Calculated properties

Crystal & Symmetry & Method & Result \\
\hline
Bi1 Ga5 Zn1 & P4/mmm & DFT (r2SCAN) & Ga–Ga nearest-neighbor distance 2.85 Å; nearest-neighbour Zn–Ga distance 2.85 Å; nearest-neighbour Ga–Bi distance 3.08 Å \\
B6 Be4 O12 Se1 & I4̄3m & DFT (r2SCAN) & electron effective mass 0.74 mₑ \\
Co2 In1 La6 & Immm & DFT (r2SCAN) & total magnetic moment per atom 0.00 μB per atom \\
Ba2Au3Sn4Ge & P-4m2 & DFT (r2SCAN) & compression modulus 62 GPa \\
Au2 La1 O4 & C2/c & DFT (r2SCAN) & compression modulus 143 GPa \\
Ca1 Pd6 Si4 & P6̄m2 & DFT (r2SCAN) & 4d orbital population per Pd atom (occupied states) 9.3; centroid of the occupied Pd 4d PDOS (EF = 0) -4.17 eV; 3p orbital population per Si atom (occupied states) 2.9; centroid of the occupied Si 3p PDOS (EF = 0) -4.23 eV \\
Bi2 Pb3 Se6 & R3̄m & r²SCAN+rVV10 & mean Bader basin volume V_Bader of Pb 25.3 Å³; mean Bader basin volume V_Bader of Bi 24.8 Å³; mean Bader basin volume V_Bader of Se 32.1 Å³ \\
Au3 Ga2 La1 & C2/m & DFT (r2SCAN) & 450 nm reflectance 47 %; 550 nm reflectance 58 %; 633 nm reflectance 64 %; 650 nm reflectance 64 % \\
Al2 Ir1 Pt1 Sr1 & P4/nmm & DFT (r2SCAN) & plasma frequency 4.46 eV; rms electron group velocity at EF 6.30 ×10⁵ m/s; electrical resistivity times electron MFP 16.0 ×10⁻¹⁶ Ω m²; minimum plasma energy ħω_p 3.12 eV; maximum Drude plasma frequency 5.00 eV; best-axis ρλ 12.7 ×10⁻¹⁶ Ω m² \\
Ni1 Sb2 Sc6 & P6̄2m & DFT (r2SCAN) & total magnetic moment per atom 0.48 μB per atom \\
Ag1 Pd3 & Pmm2 & DFT (r2SCAN) & interband imaginary permittivity ε″ at 3 eV 10; interband imaginary permittivity ε″ at 5 eV 5.1 \\
Ba1 Ir1 Zn3 & P4/nmm & DFT (r2SCAN) & CIELAB lightness L* 62; a* value -4; b* (CIELAB color) -8; C* (CIELAB color) 9 \\